- amorphous ternary oxide containing indium and gallium in a mole ratio of 1 to 1, Ga atom (bonded to 4 O; 3.73 Å from the defect) at an O vacancy (charge +2; the missing O was bonded to 1 In and 2 Ga; nearest metals In at 2.4 Å, Ga at 2.9 Å, In at 3.3 Å, Ga at 3.4 Å and Ga at 3.5 Å): DFT (r2SCAN) (remark: such values missed their lab check; a learned potential made the glass; includes a lasting rearrangement of the glass) C_Q(⁷¹Ga) 8.6 MHz, quadrupolar asymmetry parameter η<sub>Q</sub> 0.67
- chlorinated α-Al<sub>2</sub>O<sub>3</sub>(0001) (5.1 nm⁻² terminal Cl, 5.1 nm⁻² bridging OH), reaction O-H* + BCl3 → O-BCl2* + HCl (first ligand exchange), simulation box cross-sectional area: 1.37 nm2: transition-state theory on rev-vdW-DF2//r2SCAN+rVV10 (remark: r2SCAN+rVV10 missed its lab check on barriers) log10 reaction rate (s⁻¹ per free site, from the gas, 1 Torr, 100 °C) -17.7, log10 reaction rate (s⁻¹ per free site, from the gas, 1 Torr, 200 °C) -13.3, log10 reaction rate (s⁻¹ per free site, from the gas, 1 Torr, 300 °C) -10.4, log10 reaction rate (s⁻¹ per free site, from the gas, 1 Torr, 400 °C) -8.3, common logarithm of the rate coefficient in s⁻¹ for reaction from the adsorbed state at T = 100 °C -9.3, common logarithm of the rate coefficient in s⁻¹ for reaction from the adsorbed state at T = 200 °C -4.5
- SiH<sub>3</sub>Cl* → SiH<sub>2</sub>Cl* + H* on the Si-terminated CoSi<sub>2</sub>(111) surface with 0.7 iPr-DAD/nm² preadsorbed, 1.49 nm² cell, iPr-dad: 1,4-diisopropyl-1,4-diazabutadiene: harmonic transition-state theory on RPBE//rev-vdW-DF2 (remark: the saddle is mainly another motion than the bond's breaking; DFT didn't follow the whole path) common logarithm of the rate constant of the back reaction in s⁻¹ per site, at 300 °C and unit coverages 2.2, log10(s<sub>r</sub>) at 300 °C, with s<sub>r</sub> the reactive sticking coefficient without blocking by the layer -7.8
- beta-silicon carbide, Mn<sub>Si</sub>, 3C polytype, charge -1, spin 2, about Cs symmetry, nucleus: Mn with 4 C at 2.01 to 2.02 Å, part of the defect and with the most spin: PBEsol on HSE06 geometries (remark: transition-metal guests' couplings missed their lab check; the orbital term is left out, and may be large) isotropic part of the manganese-55 hyperfine interaction -52.7 MHz, axial hyperfine constant b(⁵⁵Mn) (A∥ = A<sub>iso</sub> + 2b) 2.14 MHz
- wurtzite gallium nitride, B<sub>N</sub>, charge state -1, 1 unpaired electron, free-carrier scattering neglected, defect concentration 1×10²⁰ cm⁻³, directionally averaged: PBEsol (partly with r2SCAN force constants) + T-matrix and Boltzmann transport (remark: the same calculation in r2SCAN missed its lab check on dopants that give free carriers; the defect's scattering is probably a little low; leaves out scattering by the defect's spin or reorientation; the change in the bonds probably reaches beyond the atoms calculated; from a small supercell, whose images affect the defect strongly) κ<sub>L</sub> reduction at room temperature 57 %, 300 K thermal resistivity rise due to defects 5.8 m K/kW
- atomic Si adsorbed on Si-terminated TaSi2(10-12) precovered with 7.9 Si per nm², slab area 1.53 × 10⁻¹⁴ cm² per cell: rev-vdW-DF2 nearest-neighbour distance from adsorbate Si to surface Si 2.33 Å, shortest Si–Ta bond length between adsorbate and surface 2.86 Å
- monoclinic hafnium oxide, (Al<sub>Hf</sub>–Cu<sub>i</sub>) defect complex, charge +1, spin 1/2, about C1 symmetry, nucleus: Hf with 7 O at 2.07 to 2.22 Å and 1 Cu at 2.69 Å, 2.69 Å from the atom with the most spin: DD-PBE0 on HSE06 geometries (remark: hardly checked against measurements for such a metal; the isotropic part lacks core polarization) isotropic component of the ¹⁷⁷Hf hyperfine tensor -4.05 MHz, dipolar ¹⁷⁷Hf hyperfine coupling constant T (A∥ = a<sub>iso</sub> + 2T) -0.21 MHz
- zirconium carbide in Fm-3m, Pt<sub>Zr</sub>: DFT (r2SCAN) partial charge on platinum from Bader analysis 0.29 e, magnetic moment on the Pt atom 0 μB, relaxation volume ΔV<sub>rel</sub> -4.7 Å³, closest Pt-C contact 2.35 Å
- a free-standing (100) film of 8 cation layers cut from tetragonal (P42/nmc) Hf0.5Zr0.5O2, indexed on a 3.6 × 3.6 × 5.2 Å cell, Hf and Zr in alternate planes, with 1 H2O taken up on each face per 37 Å² cell: r2SCAN+rVV10 (remark: not checked against measurements; it may have no barrier to the lower form; only metastable) expansion (+) or contraction (−) of the 1–2 cation layer spacing relative to bulk (numbering starts at the outermost layer, both faces averaged) -19.8 %, expansion (+) or contraction (−) of the 2–3 cation layer spacing relative to bulk (numbering starts at the outermost layer, both faces averaged) 14.8 %, expansion (+) or contraction (−) of the 3–4 cation layer spacing relative to bulk (numbering starts at the outermost layer, both faces averaged) -9.0 %, expansion (+) or contraction (−) of the 4–5 cation layer spacing relative to bulk (numbering starts at the outermost layer, both faces averaged) 8.6 %
- bulk crystalline GaF<sub>3</sub> in R-3c, etch reaction GaF3(s) + 2 HBr(g) → GaFBr2(g) + 2 HF(g): rev-vdW-DF2//r2SCAN+rVV10 (remark: only r2SCAN+rVV10 has a lab check's verdict) overall reaction energy, normalized per atom removed 1.16 eV
- MgZn7Se8 in F-43m, Gd on Mg's site, an ordered alloy, with the pure elements as reservoirs: rev-vdW-DF2 with HSE06 band edges (remark: the guest's 4f shell is frozen; not checked against measurements) defect formation enthalpy with the Fermi energy at midgap -0.34 eV, most stable charge state with the Fermi level at midgap 1 e
- a-InGaZnO (In:Ga:Zn = 2:1:2), O atom (bonded to 3 In and 1 Ga; 2.70 Å from the defect) at interstitial H (charge -1; as H on metal; nearest metals In at 1.8 Å, In at 2.2 Å, Ga at 2.7 Å, Zn at 2.8 Å and Ga at 2.9 Å): HSE06 on r2SCAN geometries (remark: such values missed their lab check; a learned potential made the glass; usually not the lowest form at this charge) ¹⁷O quadrupole coupling constant (C_Q) -2.89 MHz
- hydroxylated m-ZrO<sub>2</sub>(001) with 7.5 bridging OH/nm², band of the bend of OH bonded to two Zr (the 2nd highest in wavenumber of 4 such; one mode per cell) at the reacting site after the step O-H* + MoO2Cl2 → O-MoO2Cl* + HCl, computational cell 1.1 nm² in area: rev-vdW-DF2 (remark: not checked against measurements; the product may have lower forms) per-cell infrared absorption intensity for light polarized normal to the surface 0.5 km/mol
- a-InGaZnO (In:Ga:Zn = 1:3:2), O atom (bonded to 1 In and 2 Zn; 3.13 Å from the defect) at interstitial H (charge -1; as H on metal; nearest metals Zn at 1.8 Å, In at 2.0 Å, Zn at 2.0 Å, Ga at 3.1 Å and Zn at 3.6 Å): DFT (r2SCAN) (remark: such values missed their lab check; a learned potential made the glass; usually not the lowest form at this charge; includes a lasting rearrangement of the glass) ¹⁷O quadrupole coupling constant (C_Q) 6.12 MHz, quadrupolar asymmetry parameter η<sub>Q</sub> 0.32
- single Ir adatom at a close-packed step of Ag(100): transition-state theory on PBEsol with r2SCAN+rVV10's prefactor (remark: the same calculation in r2SCAN+rVV10 missed its lab check on barriers; the adatom is metastable, as it's lower once it enters or rearranges the surface; the prefactor is assumed, and may be tenfold off) Γ<sub>ex</sub> per path for step descent at 25 °C 7.6e+06 s⁻¹, Γ<sub>ex</sub> per path for step descent at 100 °C 1e+08 s⁻¹, Γ<sub>ex</sub> per path for step descent at 250 °C 2.1e+09 s⁻¹, Γ<sub>ex</sub> per path for step descent at 400 °C 1.1e+10 s⁻¹
- ZnO(0001) (wurtzite, hydroxylated, 5.6 bridging OH/nm²), C atom (bonded to H and 2 C; one of 5 alike) of intact adsorbed aniline, adsorbate coverage of 0.92 per nm²: PBEsol ΔSCF on r2SCAN+rVV10 geometries (remark: not checked against measurements; the slab has an unscreened polarization field; a bond of the surface opens) ΔE<sub>B</sub> C 1s vs. gas-phase aniline C bonded to H and 2 C, mean over 5 such atoms -1.58 eV
- amorphous ternary oxide containing indium and gallium in a mole ratio of 1 to 5, O atom (of a hydroxyl; neighbours Ga at 1.97 Å (which has 5 O), Ga at 2.09 Å (5 O), Ga at 2.25 Å (5 O); H at 0.964 Å; 0.96 Å from the defect) at interstitial H (charge -1; as a hydroxyl; nearest metals Ga at 2.6 Å, Ga at 2.6 Å, Ga at 2.8 Å, Ga at 2.8 Å and In at 3.0 Å): r2SCAN ΔSCF (remark: a learned potential made the glass; the structure isn't a minimum in HSE06; metals trap two of the electrons, and in HSE06 such forms are almost never as stable as charge +1; includes a lasting rearrangement of the glass; without the cell's charged background, about 0.2 eV higher per unit of positive charge) O 1s XPS binding energy shift vs. the mean over O atoms in the defect-free film 1.52 eV
- Si(110):H (1 H per topmost Si), ordered monolayer of the alkene C20H40 (Si-H* + R-CH=CH2 → Si-CH2CH2R*, R = octadecyl), molecular coverage 4.79 nm⁻², 2 per periodic cell: r2SCAN+rVV10 on rev-vdW-DF2 geometries (remark: not checked against measurements) ΔE<sub>rxn</sub> per molecule (vs uncoated surface + gas, negative if favourable) -2.91 eV
- (101) face of α-cristobalite SiO<sub>2</sub> carrying 4.9 NH<sub>2</sub> per nm², etch step (*O)3Si(NH2) + HCl(g) → (*O)2SiCl(NH2) + *OH (HCl breaking the Si-O back bond), simulation box with 1.63 nm² in-plane area: r2SCAN+rVV10 (remark: the surface is metastable, as it has a lower form) theoretical E<sub>g</sub> of the thin slab before reaction, surface states included 5.44 eV, theoretical transition-state bandgap of the thin slab with surface states 5.30 eV, theoretical HOMO–LUMO gap of the thin slab with the reaction products adsorbed, including surface states 5.23 eV
- MoSi<sub>2</sub>(110) surface step SiHI<sub>3</sub>(a) → SiI<sub>3</sub>(a) + H(a) (tetragonal phase, Mo/Si-terminated): rev-vdW-DF2 (remark: this method missed its lab check; it probably has a faster way to split) forward barrier E<sub>a</sub>,fwd, referenced to the adsorbed reactant 0.55 eV, E<sub>TS</sub> relative to the gas-phase reactant -2.53 eV
- magnesium oxide in Fm-3m, Cd<sub>Mg</sub>, spin magnetic moments of 1 and 0 μB in charge states +1 and 0, respectively: hybrid DFT (HSE06) generalized coordinate change ΔQ, charge states +1/0 0.93 amu^½ Å, peak atomic displacement for the +1/0 charge-state pair 0.08 Å
- amorphous-phase Ti<sub>45</sub>Si<sub>30</sub>N<sub>25</sub>, quenched from the melt: LDA on PBEsol geometries (remark: a learned potential made the glass) DOS(E<sub>F</sub>) 0.49 states/(eV atom)
- reaction Ir(hfac)(CO)2* + O* → Ir(CF3C(O)CC(CF3)O)(CO)2* + OH* on Ir(211) precovered with 5.5 O per nm², 1.82 nm² cell, hfac: hexafluoroacetylacetonate: harmonic transition-state theory on r2SCAN+rVV10//rev-vdW-DF2 (remark: the same calculation in rev-vdW-DF2 missed its lab check on clean surfaces' barriers; the layer rearranges into a higher form than its reference, and a lower one may exist; the search may have missed a lower arrangement of the layer; may be too fast, as any rise to the separated fragments isn't counted) log10 of the site-normalized forward rate constant in s⁻¹ at unit coverages, 200 °C 2.4, log10 of the site-normalized forward rate constant in s⁻¹ at unit coverages, 300 °C 4.3, log10 of the site-normalized forward rate constant in s⁻¹ at unit coverages, 400 °C 5.7
- [Ce(C<sub>4</sub>H<sub>4</sub>O<sub>4</sub>)(H<sub>2</sub>O)<sub>8</sub>]⁺ dissolved in water, capped square antiprismatic, doublet, ligand bound by 1 carboxyl O; ligand, in any protonation state: succinate: B3LYP-D4/C-PCM with no outer waters Ce–O(carboxyl) distance 2.431 Å, d<sub>min</sub>(Ce–OH2) 2.602 Å, max. cerium–water bond length r(Ce–O<sub>w</sub>) 2.654 Å